cubic HgPb3S4 (No. 215) | DFT-r2SCAN (remark: doubtful: the gap is so narrow that the bands may be inverted) | hole eff. mass (directional harmonic avg.) 0.830 m_e
monoclinic ScTaO4 (No. 12) | DFT-r2SCAN | hole eff. mass (directional harmonic avg.) 6.934 m_e